Simulation summary

Crystal  Symmetry  Method  Volume [Å³ per atom]
S3 Te1 W2  Pm  PET-MAD-S 1.6+D3(BJ) (machine-learned potential)  19.9